Computed values

At the GGA-PBE level, ordered Ga1.5In1.5N2As in Cm, #8 shows an average In-site bond length (first coordination sphere) of 2.243 Å.
At the r²SCAN level, In4GeO8 in C2/m, #12 shows an average In-site bond length (first coordination sphere) of 2.129 Å.
According to GGA-PBE, In2O3 in C2/m, #12 has an average In-site bond length (first coordination sphere) of 2.160 Å.
According to rev-vdW-DF2, ordered In1.5Al0.5BN3 in Cm, #8 has an average In-site bond length (first coordination sphere) of 2.174 Å.
At the GGA-PBEsol level, In2AsN in Cm shows an average In-site bond length (first coordination sphere) of 2.193 Å.
At the r²SCAN level, In4PO4I in C2/m, #12 shows an average In-site bond length (first coordination sphere) of 2.197 Å.
According to GGA-PBEsol, In3B5As8 in Pm, #6 has an average In-site bond length (first coordination sphere) of 2.586 Å.
According to GGA-PBE, ordered In1.5Al0.5O3 in Cm, #8 has an average In-site bond length (first coordination sphere) of 2.139 Å.
At the PBE+D3(BJ) level, In2Te2S in R3m, #160 (remark: doubtful: the result may have an error that comes from the set-up or the analysis) shows an average In-site bond length (first coordination sphere) of 2.853 Å.